| crystal | symmetry | theory | formation energy [eV/atom] |
|---|---|---|---|
| rhombohedral Mn$_3$Te$_8$ | R$\bar{3}$ | r2SCAN+rVV10 | -0.30 |